Calculated properties

otherwise clean Si(001)-2×1, reaction PH2* → PH* + H* (decomposition of an adsorbed fragment; the group's H moves to a surface Si atom that is two bonds from its site, and its P atom bonds to a surface Si atom that is two bonds from its site) at the two atoms of one dimer (Ge-PH2 and Ge-H), 2.36 nm² cell by transition-state theory on rev-vdW-DF2//r²SCAN+rVV10 (remark: r2SCAN+rVV10 missed its lab check on barriers; a bare dimer is flat rather than buckled in some state) => lg(k/s⁻¹) at 400 °C 5.8, lg(k/s⁻¹) at 600 °C 7.4, lg(k/s⁻¹) at 800 °C 8.4, lg(k/s⁻¹) at 1000 °C 9.1